Calculated properties

According to r²SCAN, Sc3Fe4Ge2Si2 [Immm] has a mean Bader charge (Sc) of 1.55 e, a mean Bader charge (Fe) of -0.12 e, a mean Bader charge (Ge) of -1.29 e and a mean Bader charge (Si) of -0.79 e.
At the r²SCAN level, CsTl2AlF6 [R-3m] shows a mean Bader charge (Cs) of 0.93 e, a mean Bader charge (Tl) of 0.86 e, a mean Bader charge (Al) of 2.63 e and a mean Bader charge (F) of -0.88 e.
According to r²SCAN, InGa4Bi [P6/mmm] has a colour CIELAB (L*) of 91, a colour CIELAB (a*) of -1, a colour CIELAB (b*) of 1 and a colour CIELAB (C*) of 2.
According to r²SCAN, Ca2MgZnN [P4/mmm] has a states at the Fermi level per eV per atom of its element (Ca 3d) of 0.42, a states at the Fermi level per eV per atom of its element (Zn 3d) of 0.003 and a states at the Fermi level per eV per atom of its element (N 2p) of 0.18.
At the HSE06 level, BaNi4O8 [R-3m] shows a sizes of the largest moments within atomic spheres (Ni) of 1.70 μB.
According to r²SCAN, Ba4Au3Ga [Pmm2] has a plasma frequency of 2.86 eV, a rms Fermi velocity of 4.26 ×10⁵ m/s, a resistivity times mean free path of 27.7 ×10⁻¹⁶ Ω m², a lowest plasma frequency of 1.55 eV, a highest plasma frequency of 3.38 eV and a resistivity times mean free path along best axis of 20.3 ×10⁻¹⁶ Ω m².
According to r2SCAN shifted to the HSE06 gap, YWN3 [R3c] has a calculated onset above band gap of 0.09 eV, an onset of direct absorption at 10 per μm of 2.88 eV, a direct absorption at 589 nm of 0.00 per μm and an efficiency of an ideal solar cell 0.5 μm thick by direct absorption of 10.0 %.
At the r²SCAN level, YRh2GeSi [I4mm] shows an electrons per atom (filled shells, Ge 4p) of 2.9, a band centre from the Fermi level (filled shells, Ge 4p) of -3.92 eV, an electrons per atom (filled shells, Si 3p) of 2.8 and a band centre from the Fermi level (filled shells, Si 3p) of -4.14 eV.
At the r²SCAN level, Al3Ge [Pm-3m] shows an interband ε2 (3 eV) of 6.8 and an interband ε2 (5 eV) of 1.5.
According to r2SCAN+rVV10 shifted to the HSE06 gap, RbErTe4 [P4/nbm] (remark: 4f levels left out) has a calculated onset above band gap of 1.27 eV, an onset of direct absorption at 10 per μm of 1.96 eV, a direct absorption at 589 nm of 13 per μm and an efficiency of an ideal solar cell 0.5 μm thick by direct absorption of 5.3 %.
According to r²SCAN, LaYZn2Ga2 [P3m1] has a states at the Fermi level of 0.15 per eV per atom.
At the r2SCAN+rVV10 level, CsCl-type europium telluride shows a states at the Fermi level of 0.23 per eV per atom.